DFT results

Formula; Space group; System; Functional; Remark; Result
wurtzite AlN; -; Zn_Al–Be_Al, charge +1, spin 3/2, about Cs symmetry, nucleus: Al with 4 N at 1.87 to 1.89 Å, 1.89 Å from the atom with the most spin; HSE06; "a lower, rearranged state exists; a state with opposed spins is lower; the ground state is unsure"; "quadrupole coupling eQVzz/h of ²⁷Al 4.16 MHz; field-gradient asymmetry η 0.07; net spin on the atom (in its Voronoi cell) -0.002 electrons; net s spin on the atom (in its PAW sphere) -0.003 electrons; net p spin on the atom (in its PAW sphere) -0.006 electrons; net d spin on the atom (in its PAW sphere) 0.004 electrons"
α-Al2O3; R-3c; Hf on Al's site next to La on Al's site, charge 0, spin 1/2, about C3 symmetry, nucleus: Al with 6 O at 1.82 to 1.99 Å, 2.89 Å from the atom with the most spin, mean of 3 alike; r2SCAN on HSE06 geometries; -; "quadrupole coupling eQVzz/h of ²⁷Al 4.03 MHz; net spin on the atom (in its Voronoi cell) 0.002 electrons"